First-principles data

Formula, System, Functional, Result
gaseous InCl2(NEt2), name: dichloro(diethylamido)indium, ωB97X-D3(BJ), shortest In–Cl bond length (central atom to ligand) 2.299 angstrom; longest centre–ligand distance r_max(In–Cl) 2.314 angstrom; distance between the indium and nitrogen atoms 1.983 angstrom; angle between two In–Cl bonds 113 deg; minimum Cl-In-N angle 115 deg; θ_max(Cl–In–N) 132 deg
gaseous [InCl2(OAc)]2, -, PBE0-D3(BJ), "d_min(In-Cl), central atom to ligand 2.302 angstrom; maximum In-Cl distance between the central atom and its ligands 2.313 angstrom; d_min(In-O), central atom to ligand 2.090 angstrom; maximum In-O distance between the central atom and its ligands 2.309 angstrom; IAO charge on the central In 1.13 e; Bader charge of the central In atom 1.80 e"
gaseous [InCl2Br]2, -, PBE0-D3(BJ), "d_min(In-Cl), central atom to ligand 2.298 angstrom; maximum In-Cl distance between the central atom and its ligands 2.507 angstrom; interatomic distance between the central indium atom and the bromine atom of the ligand 2.428 angstrom; IAO charge on the central In 0.89 e; Bader charge of the central In atom 1.59 e; distance between the two central atoms 3.607 angstrom"
gaseous InCl2(OH)⁻, "doublet, anion of: dichloro(hydroxo)indium", ωB97X-D3(BJ), shortest In–Cl bond length (central atom to ligand) 2.443 angstrom; longest centre–ligand distance r_max(In–Cl) 2.460 angstrom; distance between the indium and oxygen atoms 2.051 angstrom; angle between two In–Cl bonds 108 deg; minimum Cl-In-O angle 102 deg; θ_max(Cl–In–O) 109 deg